## LaPt in Cmcm
isotropic Eliashberg theory in PBEsol results
superconducting temperature by isotropic Eliashberg theory: 0.1 K

## Li2AgPb in Fm-3m
isotropic Eliashberg theory in PBEsol results
superconducting temperature by isotropic Eliashberg theory: 1.9 K

## LiNb2Se4 in P-3m1
isotropic Eliashberg theory in PBEsol results
superconducting temperature by isotropic Eliashberg theory: 2.4 K

## Sr3Al4Si2 in P-3m1
isotropic Eliashberg theory in PBEsol results
superconducting temperature by isotropic Eliashberg theory: 1.9 K

## PaO2 in Fm-3m
isotropic Eliashberg theory in PBEsol results
superconducting temperature by isotropic Eliashberg theory: 0.2 K

## Rh2S in Fm-3m
isotropic Eliashberg theory in PBEsol results
superconducting temperature by isotropic Eliashberg theory: 7.3 K

## K2LiPb6 in P-3m1
isotropic Eliashberg theory in PBEsol results
superconducting temperature by isotropic Eliashberg theory: 0.7 K

## YZrCu4Si4 in P4/mmm
isotropic Eliashberg theory in PBEsol results
superconducting temperature by isotropic Eliashberg theory: 0.0 K

## trigonal barium silicide in P-3m1
isotropic Eliashberg theory in PBEsol results
superconducting temperature by isotropic Eliashberg theory: 0.3 K
measured: superconducting temperature 6.8 K (EuGe2 type)

## ReTc3 in P-6m2
isotropic Eliashberg theory in PBEsol results
superconducting temperature by isotropic Eliashberg theory: 4.7 K

## CoCu2Be2 in I4/mmm
isotropic Eliashberg theory in PBEsol results
superconducting temperature by isotropic Eliashberg theory: 0.0 K

## Pd2CuH2 in I4/mmm
isotropic Eliashberg theory in PBEsol results
superconducting temperature by isotropic Eliashberg theory: 0.6 K